{"compound": "CoCu2In3", "space_group": "P-3m1, No. 164", "method": "PET-OMat-S (machine-learned potential)", "GH [GPa]": 20.78, "isotropic Young's modulus in the Voigt–Reuss–Hill (VRH) scheme [GPa]": 57.95, "elastic stiffness c11 [GPa]": 130.9, "elastic stiffness c12 [GPa]": 80.96, "elastic stiffness c13 [GPa]": 68.06, "elastic stiffness c33 [GPa]": 127.5}
{"compound": "Ti2TlN", "space_group": "R3m, No. 160", "method": "HSE06", "remark": "doubtful: it includes the strain energy of another functional's geometry", "E_f [eV per atom]": -1.02}
{"compound": "Ag4Sn3Se8", "space_group": "R-3m", "system": "-2.4% biaxial strain in the (11-20) plane", "method": "PBEsol", "volume [Å3/atom]": 23.8}
{"compound": "TiSiC2", "space_group": "P63mc, No. 186", "method": "LDA", "conduction-band effective mass [m_0]": 0.35}
{"compound": "Hg5ZnSe5Te", "space_group": "P3, No. 143", "method": "PET-OMat-S (machine-learned potential)", "lowest zone-centre optic mode frequency (negative when imaginary) [cm⁻¹]": 19.87}
{"compound": "Mg2Hf4CN", "space_group": "P-3m1", "method": "r²SCAN", "E_f [eV per atom]": -0.79}
{"compound": "TaMo3S8", "space_group": "Imm2", "method": "r2SCAN+D3(BJ)", "density [g cm⁻³]": 5.512, "nearest-neighbor distance averaged over all atoms [Å]": 2.411, "lattice parameter along the a axis [Å]": 3.213, "unit-cell edge length b [Å]": 24.42, "unit-cell parameter c [Å]": 5.569, "⟨d⟩ from the Ta site to its 6 NNs [Å]": 2.434}
{"compound": "ordered Si0.5Sn0.5", "space_group": "P3m1, No. 156", "system": "-1.5% biaxial strain parallel to (0001)", "method": "B1WC", "computed smallest direct gap [eV]": 1.429}